Calculations on K2CuPu3O12 in C2/m with DFT (r2SCAN) yield a total magnetic moment per atom of 0.00 μ_B/atom.